{"formula": "SiO2 (amorphous, ordinary density, from bond switching)", "case": "reaction Si-O + H2 → Si-H + H-O of one molecule with one Si-O bond, at one 1.6 Å bond picked as typical, with the attacked Si bonded to 4 O, and the leaving O to 2 Si at an angle of 147° to the bond", "xc": "rev-vdW-DF2 on r2SCAN+rVV10 geometries", "remark": "not checked against measurements; the glass is a bond-switching model", "pre-reactive complex energy relative to the separated reactants (free molecule and empty glass) [eV]": -0.13}
{"formula": "InP", "sg": "F-43m", "case": "periodically ordered alloy containing 1 Cd_In per 8 In lattice sites, neutral In7CdP8 cell of symmetry F-43m, in tension along [111], other stresses relaxed", "xc": "r²SCAN", "stored elastic energy at 15% elongation [meV per atom]": 152.5, "stored elastic energy at 17.5% elongation [meV per atom]": 199.8, "stored elastic energy at 18.8% elongation [meV per atom]": 223.8, "stored elastic energy at 20% elongation [meV per atom]": 244.4}
{"formula": "clean nickel (111) surface", "case": "ordered monolayer of the alkyne C10H18 (R-C≡CH → RCC* + ½ H2, R = octyl), 4.81 molecules per nm², 1 per cell", "xc": "optB88-vdW on rev-vdW-DF2 geometries", "remark": "not checked against measurements; noisy by about 0.05 eV", "work function of the unfunctionalized surface [eV]": 5.38}
{"formula": "short-circuited TiN(111)/ZnO(0001)/TiN(111) capacitor with a wurtzite film and Ti-terminated electrodes", "case": "8 cation planes thick, rock-salt TiN strained to fit the film, single domain", "xc": "RPBE on r2SCAN+rVV10 geometries", "remark": "not checked against measurements; an interface reacted; sensitive to the k-mesh; carriers spilled into the film in r2SCAN+rVV10, so barriers and fields reflect a pinned band edge, not the interface", "out-of-plane internal field E_int in the film (positive if parallel to the polarization) [MV/cm]": 2.4}
{"formula": "P_Si substitutional defect at the (101) twin boundary in C54-type TiSi2", "case": "one solute atom per 0.80 nm², with a the shortest axis and c the longest", "xc": "r²SCAN", "remark": "not checked against measurements; the host has moments that may be an artifact", "Δ(2γ_int) per solute atom in the Rice-Wang model, solute at its most stable site on either fracture surface (negative = embrittling) [eV]": -0.72, "W_sep(segregated) − W_sep(clean), solute at the lowest-energy site on either fracture surface [J/m²]": -0.14, "FS segregation energy of the solute from a substitutional site in bulk TiSi2, minimum-energy site on either fracture surface (negative = bound) [eV]": -0.62}
{"formula": "4H-SiC", "case": "aluminum incorporated on the carbon sublattice, on the hexagonal site of C, net spin 2 μB at charge +1 and 1 μB at charge 0", "xc": "HISS", "remark": "the same atoms are lower as another defect; the spin is unsure", "mass-weighted displacement ΔQ between charge states +1 and 0 [amu^½ Å]": 0.88, "max. atomic displacement, +1/0 [Å]": 0.07}
{"formula": "ruthenium substituting for cobalt at the coincidence interface between Si-terminated CoSi2(111) and Ta-terminated WC-type TaN(0001)", "case": "one solute atom per 0.86 nm², matched at 7:12 surface cells, rotated by 10.9°, TaN strained by -2.2% and -2.2%", "xc": "r²SCAN", "remark": "this method missed its lab check; an idealized interface, with no sites tried inside the TaN; the conductor would break within itself first", "free-surface minus interface segregation energy per solute atom (Rice-Wang, negative = embrittling), with the solute on the CoSi2 fracture surface [eV]": 0.53, "W_sep(segregated) − W_sep(clean) per unit area, solute on the CoSi2 fracture surface [J/m²]": 0.10}
{"formula": "interstitial Rh in amorphous Ta3N5", "case": "mean over cells' lowest sites", "xc": "PBEsol on r2SCAN geometries", "remark": "not checked against measurements; a learned potential made the glass; charge or spin leaves the guest in some cells; a charge between them is left out, as it didn't stay on the guest", "transition level ε(+1/−1) measured from the VBM [eV]": 1.09}
{"formula": "interstitial Ti in amorphous Si2N2O", "case": "charge +2, Fermi level at mid-gap, mean over cells' lowest sites", "xc": "PBEsol on r2SCAN geometries", "remark": "not checked against measurements; a learned potential made the glass; the guest binds to a flaw of the glass in some cells; this method may prefer other sites", "solution energy relative to bulk Ti [eV]": 0.44, "solution energy relative to an isolated Ti atom [eV]": -5.38}
{"formula": "Si", "sg": "Fd-3m", "case": "Tl substituting for Si at an undissociated 60° dislocation, Burgers vector 1/2⟨110⟩, line along ⟨110⟩, glide plane (111), core structure: glide set, with a 5/7 ring and its core atoms paired along the line, one defect per 15.4 Å of line", "xc": "dielectric-dependent r2SCAN hybrid on r2SCAN geometries", "remark": "the same calculation in r2SCAN missed its lab check", "binding energy to the dislocation in charge state -1 (positive = attractive) [eV]": 1.28}
{"formula": "zinc-blende SiGe", "sg": "F-43m", "case": "platinum incorporated on the silicon sublattice, an ordered alloy, charge +1, spin 1/2, about C3v symmetry, nucleus: Ge with 3 Si at 2.39 to 2.40 Å and 1 Pt at 2.42 Å, 2.42 Å from the atom with the most spin", "xc": "r2SCAN on HSE06 geometries", "remark": "sensitive to the k-mesh", "Voronoi spin population of the atom [electrons]": 0.197}
{"formula": "CuAl2", "sg": "I4/mcm", "case": "freestanding 0.75-nm-thick (101)-oriented thin film, 12 atomic layers, both faces Al-terminated and cut 0.34 Å above the next Cu layer, with 4.3 N atoms/nm² adsorbed in an ordered layer on the top face", "xc": "RPBE on rescaled r2SCAN geometries", "remark": "not checked against measurements; partly reconstructed from the ideal cut", "adsorption energy per N atom relative to ½ N2 (negative = bound, no ZPE) [eV]": -0.28}